{"compound": "amorphous ternary oxide containing indium and gallium in a mole ratio of 1 to 5", "system": "O atom (bonded to 1 In and 2 Ga; 3.17 Å from the defect) at an O vacancy (charge 0; the missing O was bonded to 3 Ga; nearest metals Ga at 1.5 Å, Ga at 1.8 Å, Ga at 2.1 Å, Ga at 3.2 Å and Ga at 3.5 Å)", "method": "DFT (r2SCAN)", "remark": "such values missed their lab check; a learned potential made the glass", "nuclear quadrupole coupling constant C_Q of ¹⁷O [MHz]": 5.11, "quadrupolar asymmetry parameter ηQ": 0.37}
{"compound": "the aqueous cleavage of the Si-O bond of SiH3-OH by H3PO4", "system": "3 further explicit waters, etchant at 1 mol/L, associative path", "method": "r2SCAN-D4/SMD//B3LYP-D4", "remark": "this method missed its lab check; the change with temperature is unreliable", "lg(k/s⁻¹) per bond from Eyring theory at 80 °C and c(etchant) = 1 mol/L": 3.7, "lg(k/s⁻¹) per bond from Eyring theory at 160 °C and c(etchant) = 1 mol/L": 3.7}
{"compound": "Cl at the coincidence interface of Rh(111) with O-terminated α-quartz SiO2(0001)", "system": "one solute atom per 0.81 nm², matched at 13:4 surface cells, rotated by 13.9°, SiO2 strained by -1.5% and -1.5%", "method": "RPBE", "remark": "not checked against measurements; an idealized interface, with no sites tried inside the SiO2; a lower, rearranged form isn't counted", "segregation energy at the preferred site with respect to the substitutional position in bulk Rh (negative = exothermic) [eV]": -2.82}
{"compound": "an interstitial O2 molecule in amorphous InGaZnO4 of low density (4.75 g/cm³)", "system": "at a site beside a void where it rests at charge 0 as a triplet O2 molecule, with O bonded to no metal, and O bonded to no metal, Fermi level at the conduction band minimum, against O2 gas", "method": "HSE06 (relaxed in HSE06)", "remark": "a learned potential made the glass; not checked against measurements, and a related check on crystals missed; without dispersion; one site in one model", "formation energy of the defect in the -1 charge state [eV]": -0.41}
{"compound": "single Rh adatom on Rh(111) with a 3:1 Rh:Ge mixed surface layer", "method": "transition-state theory on RPBE with PBEsol's prefactor", "remark": "not checked against measurements; the added element's arrangement is assumed", "jump rate per path along the easiest diffusion direction at 25 °C [s⁻¹]": 490, "jump rate per path along the easiest diffusion direction at 100 °C [s⁻¹]": 46000, "jump rate per path along the easiest diffusion direction at 250 °C [s⁻¹]": 8.2e+06, "jump rate per path along the easiest diffusion direction at 400 °C [s⁻¹]": 1.4e+08}
{"compound": "Al_Ru defect 2.3 Å below the Ru(10-11) surface", "method": "rev-vdW-DF2", "remark": "this method missed its lab check on pure metals", "energy to replace one ruthenium atom with aluminum using the elemental solids as reservoirs [eV]": -0.58, "segregation energy relative to the equivalent site 4.4 Å below the surface (negative if this site is favored) [eV]": 0.05}
{"compound": "diamond cubic Si", "space_group": "Fd-3m", "system": "interstitial Ti, charge +1, 3 unpaired electrons, no free-carrier scattering, 1e20 defects/cm³, 300 K, relaxation-time approximation", "method": "PBEsol (partly with r2SCAN force constants) + T-matrix and Boltzmann transport", "remark": "the same calculation in r2SCAN missed its lab check on dopants that give free carriers; leaves out scattering by the defect's spin or reorientation", "phonon frequency f_50 at 50% of the accumulated κph [THz]": 1.6, "phonon MFP Λ at κ_cum/κL = 50% [nm]": 1400}
{"compound": "CoCl2 (10-14) with one CoCl2 unit added", "system": "reaction Co(acac)* + Cl* → CoCl(acac)(g) at the added Co atom (originally bonded to 4 Cl), 1.49 nm² surface cell", "method": "r2SCAN+rVV10", "remark": "not checked against measurements", "desorption energy of the volatile etch product [eV]": 1.80}
{"compound": "gaseous GaMe2(NCO)", "system": "name: (isocyanato)dimethylgallium", "method": "CCSD(T)//ωB97X-D3(BJ)", "remark": "not checked against measurements", "ionization energy without geometry relaxation [eV]": 10.05, "AIE [eV]": 9.48, "adiabatic electron affinity EA_ad [eV]": 0.57, "vertical electron detachment energy of the anion [eV]": 1.60}
{"compound": "MoO2Br2* on B-precovered Mo(110), 23.2 B nm⁻²", "system": "surface cell area 1.12 nm²", "method": "optB88-vdW//rev-vdW-DF2", "remark": "the same calculation in rev-vdW-DF2 missed its lab check on clean surfaces", "Ead (negative = bound) [eV]": -0.65}
{"compound": "Pt(111) bearing 3.7 terrace Br per nm²", "system": "etch step *PtBr + *Br → PtBr2(g) (the Pt is an adatom, and takes Br from the terrace), 1.07 nm² surface cell", "method": "r2SCAN+rVV10", "remark": "its electronic state is in doubt; other bonds change too; the saddle may be that of another motion", "ZPE correction to the activation energy [eV]": 0.00}
{"compound": "fluorinated beta-Ga2O3(010), 11.6 F/nm²", "system": "reaction Ga(PEt3)* + 3 F* → Ga vacancy + GaF3(PEt3)(g) at a top Ga atom (originally bonded to 3 F and 2 O), 1.37 nm² surface cell", "method": "rev-vdW-DF2//r2SCAN+rVV10", "remark": "not checked against measurements; the surface is metastable, as it has a lower form", "desorption energy of the volatile etch product [eV]": 4.57}
{"compound": "Si dangling bond (Si₂O back-bonds) near the interface of SiO2 with Si0.75Ge0.25(001) strained to the Si lattice", "system": "0.7 Å into the Si0.75Ge0.25 from interface 2, total charge 0, reaction: Si-H + HF → Si-F + H2", "method": "r2SCAN+rVV10", "remark": "one path at one site in one model; an end point may not be fully relaxed; the products have a lower arrangement; not checked against measurements", "barrier height for the reverse reaction [eV]": 1.47, "reaction energy [eV]": -0.24}
{"compound": "reaction Sc(Me-amd)3* → Sc(CH3NC(CH3)NCH2)(Me-amd)2* + H* on Al/Sc-terminated Al3Sc(111)", "system": "Me-amd: N,N'-dimethylacetamidinate", "method": "r2SCAN+rVV10//rev-vdW-DF2", "remark": "this method puts whole depositions too far uphill", "surface reaction energy ΔE, each adsorbate in its own cell [eV]": -0.19}
{"compound": "an interstitial O2 molecule in amorphous Ga-Zn oxide (Ga:Zn = 1:5)", "system": "at a site beside a void where it rests at charge 0 as a triplet O2 molecule, with O bonded to Zn at 2.49 Å, and O bonded to no metal, Fermi level at the conduction band minimum, against O2 gas", "method": "DFT (r2SCAN)", "remark": "a learned potential made the glass; not checked against measurements, and a related check on crystals missed; without dispersion; one site in one model", "formation energy of the defect in the 0 charge state [eV]": 0.10, "formation energy of the defect in the -1 charge state [eV]": -0.17, "formation energy of the defect in the -2 charge state [eV]": -0.36}
{"compound": "gas-phase ion-pair formation e⁻ + Ru(dmae)2 → Ru(dmae)⁺ + dmae⁻ + e⁻", "system": "dmae: 2-dimethylaminoethoxo", "method": "r2SCAN-D4//ωB97X-D3(BJ)", "remark": "not checked against measurements; a ground state's spin is unsure", "thermodynamic energy threshold E_thr at 0 K [eV]": 9.00}
{"compound": "amorphous InGaZnO_x (In/Ga/Zn molar ratio 3/1/2)", "system": "Zn atom (neighbours O at 1.93, 1.95 and 2.04 Å; H at 1.63 Å; nearest metal Zn at 2.88 Å; 1.63 Å from the defect) at an O vacancy holding one H (charge -1; as H on metal; the missing O was bonded to 2 In, 1 Ga and 1 Zn; nearest metals Zn at 1.9 Å, Ga at 2.0 Å, In at 2.1 Å, In at 2.4 Å and Ga at 3.4 Å)", "method": "HSE06 on r2SCAN geometries", "remark": "such values missed their lab check; a learned potential made the glass; it may ionize in a larger cell; metals trap two of the electrons, and in HSE06 such forms are almost never as stable as charge +1", "electric quadrupole interaction constant C_Q(⁶⁷Zn) [MHz]": 15.4, "quadrupolar asymmetry parameter ηQ": 0.41}
{"compound": "bare Cu(111)", "system": "reaction [C4H10O3P]* + MoO2Cl2 → Cl* + [C4H10O3P]MoO2Cl* at a full inhibitor layer of butylphosphonic acid (bound by BuPO3H2 → PC4H10O3* + ½ H2; 5.4 per nm²), 1.48 nm² cell, gas at 10 Pa", "method": "transition-state theory on rev-vdW-DF2//r2SCAN+rVV10", "remark": "not checked against measurements; a chelated product may be lower; a higher saddle may lie on the way; from a constrained structure, not a true saddle; the product can fall back, so it assumes a further step that takes 1 s; the top may be a constrained point on the way into the layer; with estimated vibrations", "log10 of the net rate per site in s⁻¹ at 250 °C, for this reaction in the absence of competing ones": -13.9, "log10 of the net rate per site in s⁻¹ at 400 °C, for this reaction in the absence of competing ones": -12.4, "log10 of the net rate per site in s⁻¹ at 550 °C, for this reaction in the absence of competing ones": -12.4}
{"compound": "water-solvated [TiO(C2H3O2)2(H2O)2] complex", "system": "distorted pentagonal bipyramidal, singlet, ligand bound by 4 carboxyl O; ligand, in any protonation state: acetate", "method": "B3LYP-D4/C-PCM with no outer waters", "highest harmonic frequency [cm^-1]": 3836}
{"compound": "S–Cd pair (neutral atoms, isolated)", "system": "spin treatment: unrestricted, state: lowest found", "method": "scalar-relativistic r2SCAN", "⟨S²⟩ at 0.6 Å": 0.00, "⟨S²⟩ at 0.7 Å": 0.00, "⟨S²⟩ at 0.8 Å": 0.00, "⟨S²⟩ at 0.9 Å": 0.00, "⟨S²⟩ at 1 Å": 0.00, "⟨S²⟩ at 1.1 Å": 0.00}
{"compound": "otherwise clean GaAs(001)-β2(2×4)", "system": "reaction H2(g) + Cl* → H* + HCl(g) (exchange with a surface group; the molecule's H atom bonds to the surface group's Cl atom, and the rest of the molecule stays on the surface) at a surface Ga atom at the trench's edge, a neighbouring As bears H, 2.55 nm² cell", "method": "r2SCAN+rVV10", "transition-state interatomic distance of the H–Cl bond made in the reaction [Å]": 1.95, "d(H–H) at the TS (bond cleaved) [Å]": 0.82, "transition-state interatomic distance of the Ga–Cl bond broken in the reaction [Å]": 3.35, "lower-bound estimate of the transition structure's imaginary frequency [cm^-1]": 149}
{"compound": "gas-phase reaction of Rh(CH2CHCH2)(CO)2 with NH3 giving the oxidative-addition product RhH(CH2CHCH2)(NH2)(CO)2", "method": "transition-state theory with Eckart tunneling on ωB97M-V//ωB97X-D3(BJ)", "remark": "this method missed its lab check on rates; may be far slower at low pressure", "log₁₀ reaction probability per collision (100 °C, high-pressure limit)": -28.6, "log₁₀ reaction probability per collision (200 °C, high-pressure limit)": -23.5, "log₁₀ reaction probability per collision (300 °C, high-pressure limit)": -20.1, "log₁₀ reaction probability per collision (400 °C, high-pressure limit)": -17.7}
{"compound": "an isolated pair of neutral H and Cu atoms", "system": "lowest electronic state found, spin-unrestricted", "method": "scalar-relativistic r2SCAN", "N↑ − N↓ at 0.05 Å separation": 0.00, "N↑ − N↓ at 0.07 Å separation": 0.00, "N↑ − N↓ at 0.1 Å separation": 0.00, "N↑ − N↓ at 0.125 Å separation": 0.00, "N↑ − N↓ at 0.15 Å separation": 0.00, "N↑ − N↓ at 0.2 Å separation": 0.00}
{"compound": "amorphous In-Ga-Zn oxide (In:Ga:Zn = 1:3:2)", "system": "O atom (neighbours Ga at 1.88 Å (which has 4 O), Ga at 1.90 Å (4 O), Zn at 1.96 Å (4 O); 3.41 Å from the defect) at an O vacancy holding one H (charge +1; as H on metal; the missing O was bonded to 1 In, 1 Ga and 2 Zn; nearest metals Ga at 1.8 Å, Zn at 1.9 Å, In at 2.4 Å, Zn at 2.6 Å and Ga at 3.6 Å)", "method": "LAK on r2SCAN geometries", "remark": "such values missed their lab check; a learned potential made the glass", "nuclear quadrupole coupling constant C_Q of ¹⁷O [MHz]": 3.50, "quadrupolar asymmetry parameter ηQ": 0.47}